Compound; Symmetry; Case; Functional; Remark; Result
α-Al₂O₃; R-3c, rhombohedral; Si_{Al}–C_{O} pair, charge 0, spin 1/2, about C1 symmetry, nucleus: Al with 5 O at 1.88 to 2.02 Å and 1 C at 1.92 Å, 1.92 Å from the atom with the most spin; DD-PBE0 on HSE06 geometries; the isotropic part lacks core polarization; "²⁷Al isotropic hyperfine coupling constant -19.6 MHz; ²⁷Al anisotropic hyperfine constant b (A∥ = a + 2b) 2.79 MHz"
zinc-blende InP; F-43m; Co on In's site, in its lowest form at each charge; HSE06 hybrid DFT; -; "relaxation volume at charge -1, Fermi level at the top of the valence band -13.9 Å³; V_rel (q = -1, E_F = CBM) -28.1 Å³; ∂E^f/∂ε_biax, (001) plane, tensile ε > 0, q = -1, E_F = VBM 56 meV/%; formation energy change per unit tensile strain under [110] uniaxial stress, q = -1, E_F at the valence band maximum 28 meV/%"
Si in the Σ = 5 (210) symmetric tilt boundary of fcc Al, tilt axis [001]; -; substitutional at Al site, 2.8 solute atoms/nm²; PBEsol + Landauer transport; "the same calculation in r2SCAN missed its lab check on pure metals' clean boundaries; may not be converged"; "ΔRA relative to the clean boundary -0.008 fΩ m²; area-normalized resistance 0.378 fΩ m²; mean electron reflectivity 36.1 %; G/A (Landauer) 0.9537 ×10¹⁵ S/m²"
TiN(100) with Ga in place of one Ti atom 0.2 Å below the surface; -; -; r2SCAN+rVV10 on rescaled rev-vdW-DF2 geometries; the same calculation in rev-vdW-DF2 missed its lab check on pure metals; "substitution energy E_sub with GaH₃ gas minus 3/2 H₂ as the Ga reservoir and solid Ti as the Ti reservoir 2.33 eV; segregation energy E_seg with respect to the same type of site at a depth of 4.2 Å (negative if this site is favoured) -0.51 eV"
interstitial H near the interface of amorphous Al2O3 on ZnO(11-20); -; 2.3 Å into ZnO from interface 1, charge +1 configuration bonded to 1 O, charge -1 configuration bonded to 2 Zn; TASK; "one site in one model; one charge is only metastable; the same calculation in HSE06 missed its lab check"; "trap energy E_T − E_V for the +1/0 transition, with respect to the ZnO valence band 4.40 eV; trap energy E_T − E_V for the +1/-1 transition, with respect to the ZnO valence band 2.47 eV"
amorphous SiO₂ surface model (OH coverage = 4.1 nm⁻²); -; band of the O-H stretch of weakly hydrogen-bonded OH bonded to Si (2 modes per cell) at the reacting site before the step O-H* + O-HfBr3* → (O)2HfBr2* + HBr (earlier: HfBr4 binds at O-H and loses Br as HBr), supercell cross-section 1.5 nm²; DFT (PBEsol); "such values missed their lab check in r2SCAN+rVV10; one small patch, and a learned potential made the glass"; intensity-weighted band center in the harmonic approximation 3507 cm^-1
ZB GaAs; -; Pdᵢ migration, path: the lowest for long-range travel, charge 0; r2SCAN meta-GGA; "a rival form or path lies close; an unconfirmed saddle; this method missed its lab check"; "lowest principal component of the activation elastic dipole tensor, transition state minus the orientation average of the ground state (positive if the crystal expands) -3.6 eV; second-largest eigenvalue of the migration dipole tensor P_sad − ⟨P_gs⟩, ground state averaged over its orientations, positive sign for dilation -1.9 eV; highest principal value of the activation elastic dipole tensor (saddle point minus orientation-averaged ground state, positive for expansion) -0.8 eV"
bare (100) surface of MgO; -; ordered monolayer of the phosphonic acid C8H19O3P (R-PO(OH)2 → RPO3H* + H*, R = octyl, H* on a surface anion), coverage 4.55 molecules nm⁻², 2 per surface cell; optB88-vdW on rev-vdW-DF2 geometries; "not checked against measurements; protons moved, so the layer isn't quite the equation's product; the molecules pull a cation off the surface, and may etch it"; average reaction energy per adsorbate (uncoated surface and gas as reference, negative = favourable) -3.61 eV
amorphous In-Ga-Zn-O (In:Ga:Zn = 5:1:6); -; "In atom (bonded to 6 O; 2.87 Å from the defect) at interstitial H (charge +1; as a hydroxyl; nearest metals Zn at 2.4 Å, Zn at 2.4 Å, In at 2.6 Å, Ga at 2.7 Å and In at 2.9 Å)"; HSE06 on r2SCAN geometries; "such values missed their lab check, which had only other elements; a learned potential made the glass"; ¹¹⁵In quadrupolar coupling constant C_Q -102 MHz
product complex of the gas-phase protolysis Ru(CH2CHCH2)2(cod) + HCl → Ru(CH2CHCH2)(cod)Cl + CH3CHCH2; -; "singlet; cod: 1,5-cyclooctadiene"; r2SCAN-D4//ωB97X-D3(BJ); not checked against measurements; enthalpy at 298 K with respect to the infinitely separated reactants -66.5 kJ/mol
wurtzite GaN; P63mc; Mn on Ga's site next to Zn on Ga's site, charge +1, spin 1, about Cs symmetry, nucleus: Ga with 4 N at 1.92 to 2.03 Å, 3.2 Å from the atom with the most spin, mean of 2 alike; r2SCAN on HSE06 geometries; -; "⁶⁹Ga quadrupole coupling constant 24.7 MHz; ∫(ρ↑ − ρ↓) dV over the atom's Voronoi cell 0.009 electrons"
nitrogen incorporated in place of oxygen in an amorphous Ga-Zn-O network (Ga-to-Zn ratio of 1 to 1); -; site average; DD-PBE0; "a learned potential made the glass; not checked against measurements, and a related check on crystals missed"; "(-1/+1) defect level below the bottom of the conduction band 1.96 eV; (-1/+1) defect level above the top of the valence band 2.25 eV"
clean Ru(0001); -; ordered monolayer of the thiol C18H38S (R-SH → RS* + ½ H2, R = octadecyl), coverage 3.97 molecules nm⁻², 1 per surface cell; r2SCAN+rVV10 on rev-vdW-DF2 geometries; not checked against measurements; "average reaction energy per adsorbate (uncoated surface and gas as reference, negative = favourable) -3.82 eV; bare-substrate work function 5.16 eV"
gaseous SeH(CF3); -; name: hydrido(trifluoromethyl)selenium; binary-encounter-Bethe (BEB) theory on G0W0 levels//ωB97X-D3(BJ); this method missed its lab check; maximum total EI cross section 9.00 Å²
CHC(ads) → CH(ads) + C(ads) on Al-terminated Ni₂Al₃(10-11); -; -; optB88-vdW//rev-vdW-DF2; the same calculation in rev-vdW-DF2 missed its lab check; transition-state energy relative to the adsorbed reactant 1.41 eV
anatase TiO₂ (101) (bulk I41/amd, free-standing slab, 6 cation layers); -; 2×1 supercell, non-passivated, 2 Sc_Ti and 1 V_O in each 39 Å² cell, dopants placed in the interior (middle) layers; r2SCAN+rVV10; "not checked against measurements; the k-mesh can miss a band edge"; "ionisation potential referenced to the higher of the two faces' vacuum levels 7.77 eV; ionization energy of the surface with the lower vacuum level 7.50 eV; electron affinity of the surface with the higher vacuum level 4.99 eV; electron affinity of the surface with the lower vacuum level 4.72 eV; theoretical energy band gap (counting any surface states) 2.8 eV"
solution-phase reaction Si(OH)₃(OSiF(OH)₂) + H₃PO₄ = Si(OH)₃(OP(O)(OH)₂) + SiF(OH)₃ (as written, in water); -; in pure water, 1 M undissociated molecules, continuum solvation only; ωB97M-V/SMD//B3LYP-D4; checked against only a few measurements; "reaction Gibbs energy Δ_rG at 25 °C 9.3 kJ/mol; electronic energy of reaction 8.3 kJ/mol"
monoclinic HfO₂; -; Cuᵢ–Sn_{Hf} pair, charge +2, spin 1/2, about C1 symmetry, nucleus: O with 1 Cu at 1.90 Å and 3 Hf at 2.13 to 2.20 Å, 1.9 Å from the atom with the most spin; HSE06 hybrid DFT; -; net p-electron spin within the atom's projector augmented-wave sphere 0.075 electrons
amorphous Ga-Zn oxide (Ga:Zn = 1:2); -; "O atom (neighbours Ga at 1.91 Å (which has 4 O), Zn at 2.01 Å (3 O), Zn at 2.01 Å (4 O), Zn at 2.01 Å (4 O); 2.94 Å from the defect) at an O vacancy holding one H (charge +1; as H on metal; the missing O was bonded to 1 Ga and 3 Zn; nearest metals Zn at 1.7 Å, Zn at 2.3 Å, Zn at 2.5 Å, Zn at 2.6 Å and Ga at 3.3 Å)"; r2SCAN meta-GGA; "not checked against measurements; a learned potential made the glass; includes a lasting rearrangement of the glass; without the cell's charged background, about 0.2 eV higher per unit of positive charge; with the core hole its sign may differ"; "O 1s BE shift (initial state only) vs. mean O BE of the defect-free film 0.41 eV; change in the atom's initial-state O 1s binding energy on introducing the defect 1.07 eV"
the reaction CH2CHCH2* → CH2CCH2* + H* on Si-terminated NiSi2(111) precovered with 5.2 CH3 per nm²; -; 1.15 nm² cell; rev-vdW-DF2; this method missed its lab check on clean surfaces' barriers; "transition-state energy relative to the adsorbed reactant 1.32 eV; reverse reaction barrier with respect to separately adsorbed products 1.03 eV; transition-state energy relative to that on the clean surface, both referenced to the gas phase 0.48 eV"
single Bi adatom at a type-A step edge (square microfacet) of Rh(111); -; -; transition-state theory on RPBE with PBEsol's prefactor; the same calculation in r2SCAN+rVV10 missed its lab check on barriers; "terrace hopping rate per path at 25 °C 2e+09 s⁻¹; terrace hopping rate per path at 100 °C 7.5e+09 s⁻¹; terrace hopping rate per path at 250 °C 3.3e+10 s⁻¹"
argutite (GeO₂); -; Au_{Ge}, charge 0, spin 1/2, about C2h symmetry, nucleus: O with 3 Ge at 1.88 to 1.90 Å, 4.34 Å from the atom with the most spin, mean of 2 alike; r2SCAN on HSE06 geometries; in a test radical the isotropic part was over 25% off the all-electron value; "isotropic ¹⁷O hyperfine constant A_iso -7.54 MHz; electron–nuclear dipolar coupling constant T for ¹⁷O (A∥ = A_iso + 2T) -0.97 MHz"
O-enriched TiN(001)/monoclinic HfO₂(010)/TiN(001) heterostructure (O excess of 7.5 nm⁻²); -; "N atom (bonded to 5 Ti at 2.01 to 2.20 Å; 2.9 Å from the defect's centre; 2.5 Å into the electrode from the electrode's outer plane) at interstitial O (2.4 Å into the electrode from the electrode's outer plane) in a stack"; r2SCAN meta-GGA; "one small model of the interface; includes a wider rearrangement of the stack"; q_Bader(N) in the ground state -1.68 e
CuAu-ordered Ga₀.₅Al₀.₅As; -; Re_{Al}, ordered phase of the alloy; DD-RSH-CAM; "spin-orbit coupling matters here, and is left out; less sure for a partly filled d or f shell"; "(0/+1) defect level above the top of the valence band 0.58 eV; (0/+1) defect level below the bottom of the conduction band 1.44 eV; (-1/0) defect level above the top of the valence band 1.81 eV; (-1/0) defect level below the bottom of the conduction band 0.20 eV"